Calculated properties

MoSSe in Cm, no. 8, two-dimensional crystal, 2 layers
functional: vdW-DF
remark: doubtful
conduction band minimum below the vacuum level: 4.32 eV

TiCrCo₄ in F4̄3m, no. 216, neutral Co on the Ti site (Co_{Ti}), 24-atom cell, from the pure elements
functional: DFT-LDA
remark: doubtful: it includes the strain energy of another functional's geometry
energy of formation: 2.80 eV

GeSi₅ in Pm, no. 6
functional: GGA-PBEsol
avg. distance from Ge to its 4 NNs: 2.389 Å

Zr10Al6O in P-31m, neutral Al-on-Zr antisite (site 3 of 3), 34-atom cell, from the pure elements
functional: GGA-PBE
energy of formation: -0.16 eV